Simulation summary

Task: estimate the TPSSh result for chalcopyrite CdGeAs2.
Answer: absorption edge at α = 10 μm⁻¹ 1.726 eV, power reflection coefficient at 589 nm 43.02 %, index of refraction n for 589 nm light 4.090, Im(ñ) at 589 nm 1.675, index of refraction n for 193 nm light 1.462 and Im(ñ) at 193 nm 2.457
Experiment gives it a refractive index of 3.58 (chalcopyrite).

Q: What does DFT (PBEsol) give for CsNa2TaSe3S [Cm]?
A: The volume per atom is 31.1 Å³ per atom.

Q: What does WC give for the (110) face of ZrRhCuIn [F-43m, no. 216] (film thickness 4.5 Å) (remark: doubtful: it includes the strain energy of another functional's geometry)?
A: The surface energy γ is 1.75 J/m2.

Q: What does MACE-MPA-0 (machine-learned potential) give for Ni5Co3Cu3 [Cm, no. 8]?
A: The arithmetic mean of the Voigt and Reuss shear moduli is 87.72 GPa, the Hill-averaged Young's modulus is 227.3 GPa, the ω_max(Γ) of the simulation cell is 249.7 cm⁻¹, the excess enthalpy over a mechanical mixture of C2/m Ni5Cu6 and C2/m Ni5Co6 is 55.73 meV per atom, the νH is 0.295 and the polycrystalline longitudinal sound velocity is 5.833 km/s.